Simulation summary

Q: What does r2SCANh give for PbZn26S27 (F-43m)?
A: The calculated band gap is 2.10 eV.

Task: estimate the BEEF-vdW, on RPBE's structures result for the (100) surface of TaNb6Al (Pm-3).
Answer: adsorption energy of CO by BEEF-vdW -2.18 eV